compound; symmetry; experiment; method; remark; result
MgTi2Ir2CuGa2; P-4m2; -; r²SCAN; metallic, and in good metals electrons carry most of the heat; "K/G 3.45; vl 4.88 km s⁻¹; sound velocity vT (shear mode) 2.23 km s⁻¹; mean sound speed 2.52 km s⁻¹; Debye temperature TD 308 K; minimum lattice thermal conductivity 0.88 W m⁻¹ K⁻¹"
Ca3Cu2Ge4; C2/m; -; r²SCAN; -; "main component Vzz of the EFG tensor at Cu 1.50 ×10²¹ V/m²; asymmetry parameter η of the Cu EFG tensor 0.24; magnitude of e²qQ/h at the Cu site 7.97 MHz; frequency of the uppermost Cu NQR line 4.02 MHz"
L21 Ru2MnSb; -; -; r²SCAN; -; formation enthalpy -0.24 eV/atom
C18H13Br; P-1; -; r2SCAN+rVV10; -; "hole effective mass at 20° from the b axis 2.2 m_0; hole effective mass at 17° from the normal to the ab plane 4.0 m_0; mh* (14° from a*) 13 m_0"
HfVSi; P4/nmm; -; r²SCAN; -; "interband imaginary permittivity ε″ at 3 eV 17; interband imaginary permittivity ε″ at 5 eV 7.9"
PbTiO3; P21/m; PbTiO3 (tetragonal perovskite, P4mm): bulk modulus = 82.4 GPa (Birch-Murnaghan fit, K0' assumed 4.0, X-ray diffraction compression); r²SCAN; -; compression modulus 53 GPa
Sr2CuO2Br; R-3m; -; r2SCAN shifted to the HSE06 gap; -; "RI at 589 nm (polarization ⊥ c) 1.91; RI at 589 nm (along c) 1.84"
LaNi4As2; R-3m; -; r²SCAN; -; "bare Drude plasma energy 3.92 eV; minimum unscreened plasma energy over polarizations 2.25 eV; position of the lowest plasmon resonance 15.12 eV; solar absorptance at zero transmittance 44 %; daylight transmission at 10 nm thickness 32 %; width of the photon-energy range with hyperbolic dispersion 0.00 eV"
KCu4(AsO4)3; C2/c; -; r²SCAN; -; electron effective mass 13.00 m_0
CrNiAs2; Pnnm; -; r²SCAN; -; "Cr 3d PDOS per atom integrated over occupied states 5.0; chromium 3d band centre (filled states only, Fermi level at zero) -2.34 eV; Ni 3d PDOS per atom integrated over occupied states 8.8; nickel 3d band centre (filled states only, Fermi level at zero) -2.24 eV; As 4s PDOS per atom integrated over occupied states 1.7; arsenic 4s band centre (filled states only, Fermi level at zero) -11.52 eV"
LaNiPtSn2; P4/nmm; -; r²SCAN; -; "λ_dip (reflectance) 440 nm; R at the reflectance dip 37 %"
Ba3Ir2O7; I4/mmm; -; r²SCAN; -; Weiss constant θ 149 K
stannite-type Cu2FeGeS4; -; -; r²SCAN; -; "ab-plane effective electron mass 5.0 m_0; electron m* (∥ c) 2.5 m_0"
Cr5Se6; P-31c; -; r²SCAN; -; "average Bader volume of Cr 11.5 Å3; average Bader volume of Se 26.8 Å3"
AuCu3-type NpGa3; -; -; r²SCAN; -; "orbital-resolved DOS at EF for Np 6d (eV⁻¹ per Np atom) 0.42; orbital-resolved DOS at EF for Np 5f (eV⁻¹ per Np atom) 0.81; orbital-resolved DOS at EF for Ga 4s (eV⁻¹ per Ga atom) 0.045; orbital-resolved DOS at EF for Ga 4p (eV⁻¹ per Ga atom) 0.19"
Cs2LiCeBr6; Fm-3m; -; r2SCAN+U; -; "closest Li–Br contact distance 2.74 Å; closest Ce–Br contact distance 2.89 Å; closest Cs–Br contact distance 3.99 Å"
La4Cu3Si; Pmm2; -; r²SCAN; -; magnetic moment 0.00 Bohr magnetons per atom
Mg5CuAg2; Pbam; -; r²SCAN; -; "CIE 1976 lightness 93; colour parameter a* 0.00; colour coordinate b* 2; colour coordinate C* (CIELAB) 2"
V3O3(PO4)2; P21/c; -; r2SCAN+U; -; magnetic moment 0.19 Bohr magnetons per atom
CaMg3(CO3)4; R32; density = 2.88 g/cm³ (huntite, 299 K, X-ray); r²SCAN; -; "formation energy relative to the convex hull 5 meV atom⁻¹; cohesive energy of the solid 5.85 eV/atom; ρ_calc 2.89 g/cm3"
Ca2Al; Pnma; -; r²SCAN; -; Fermi-level density of states 0.74 per eV per atom
SrPtZn2; R-3m; -; r²SCAN; -; "orbital-resolved DOS at EF for Sr 4d (eV⁻¹ per Sr atom) 0.56; orbital-resolved DOS at EF for Pt 5d (eV⁻¹ per Pt atom) 0.13; orbital-resolved DOS at EF for Zn 3d (eV⁻¹ per Zn atom) 0.010"
RbK(BF4)2; R-3m; -; r²SCAN; -; cell volume per atom 14.4 Å³/atom
LiAcOTe; P4/nmm; -; r²SCAN; -; energy separation ΔE to the next valence band 0.00 eV
Sr3Al2P4; C2/c; -; r²SCAN; -; "main component Vzz of the EFG tensor at Al 0.47 ×10²¹ V/m²; asymmetry parameter η of the Al EFG tensor 0.61; magnitude of e²qQ/h at the Al site 1.65 MHz; frequency of the uppermost Al NQR line 0.465 MHz"
Hf2NiPd3Al2; P3m1; -; r²SCAN; -; D(EF) with spin-orbit interaction 0.58 per eV per atom
YInGaSn; Pmmm; -; r²SCAN; -; "spectral reflectance R(λ) at 450 nm 68 %; spectral reflectance R(λ) at 550 nm 70 %; spectral reflectance R(λ) at 633 nm 69 %; spectral reflectance R(λ) at 650 nm 69 %"
Ba2Ag2TeSF2; P4mm; -; r²SCAN; -; "Ag 4d PDOS per atom integrated over occupied states 9.9; silver 4d band centre (filled states only, valence band top at zero) -3.78 eV; Ba 5p PDOS per atom integrated over occupied states 6.0; barium 5p band centre (filled states only, valence band top at zero) -12.77 eV; Te 5s PDOS per atom integrated over occupied states 1.8; tellurium 5s band centre (filled states only, valence band top at zero) -10.69 eV"
Y8P4Se3S; R-3m; -; r²SCAN; -; Fermi-level density of states 0.35 per eV per atom
SrAu4Ga8Si; P4mm; -; r²SCAN; -; "closest Au–Si contact distance 2.44 Å; closest Ga–Si contact distance 2.59 Å; closest Au–Ga contact distance 2.63 Å; closest Sr–Au contact distance 3.33 Å"
CsYMnSe3; Cmcm; -; r2SCAN+rVV10; -; "average Bader volume of Cs 37.8 Å3; average Bader volume of Y 15.1 Å3; average Bader volume of Mn 14.3 Å3; average Bader volume of Se 38.0 Å3"
HfS3; Cmcm; HfS3 (ZrSe3 type, P21/m): optical gap = 1.95 eV (diffuse reflectance spectroscopy); GW (G0W0 from r2SCAN); -; calculated VBM–CBM gap 2.19 eV